Calculated properties

## PbCsCl3 (No. 11)
r²SCAN+rVV10 results
net magnetic moment: 0.00 μB per atom

## ThFeAl (P-62m)
r²SCAN results
volume: 20.0 Å³ per atom

## AlLiS2 (No. 33)
an optimally tuned hybrid results
calculated band gap: 6.46 eV

## BeCu3I5 (No. 21)
r²SCAN+rVV10 results
volume: 28.1 Å³ per atom

## Pt2NaSi2 (No. 129), spin polarisation off
PBE results
formation energy: -0.61 eV per atom

## MnRuO4 (P21/c)
r²SCAN+U results
largest atomic moment: 2.65 μB
magnetisation: 0.00 T

## TiCsF4 (No. 123)
PBEsol results
formation energy: -3.20 eV per atom

## AlSn2PO6 (P-31c), gap: HSE06, wavelength: 589, thickness: 500
r²SCAN+rVV10 with independent particles and HSE06's gap, where absorption reaches 1 per μm results
remark: by direct transitions alone, 1.73 eV above the indirect gap
photon energy at which absorption reaches 1 per μm: 3.80 eV

## MnRbP (No. 129)
PBE results
formation energy: -0.43 eV per atom

## CuC2S2 (No. 191)
r²SCAN+rVV10 results
net magnetic moment: 0.00 μB per atom

## Li2Y2CdTe5 (P3m1)
r²SCAN+rVV10 results
net magnetic moment: 0.00 μB per atom

## RhPr2Ge2 (No. 12)
PBE results
remark: 4f moments left out
net magnetic moment: 0.00 μB per atom